Calculated properties

Within rev-vdW-DF2, NO adsorbed on Ru(0001) precovered with 2.9 tmm per nm² (1.02 nm² cell, tmm: trimethylenemethane) is found to have a shortest bond from adsorbate N to surface Ru of 2.01 Å and a N-O bond length within the adsorbate of 1.25 Å.